{"compound": "gaseous GaEt2Cl⁺", "system": "doublet, cation of: chlorodiethylgallium", "method": "ωB97X-D3(BJ)", "ZPE [eV]": 3.536}
{"compound": "amorphous multicomponent oxide with In, Ga and Zn cations in a mole ratio of 5:1:3", "system": "O atom (bonded to 2 In and 2 Zn; to 3 In and 2 Zn without the defect; 2.62 Å from the defect) at an O vacancy holding two H (charge +2; as one H on metal and a hydroxyl; the missing O was bonded to 3 In and 1 Zn; nearest metals In at 2.0 Å, In at 2.5 Å, In at 2.6 Å, Zn at 2.6 Å and In at 3.6 Å)", "method": "LAK on r2SCAN geometries", "remark": "such values missed their lab check; a learned potential made the glass", "¹⁷O quadrupole coupling C_Q (eQV_zz/h) [MHz]": -1.98}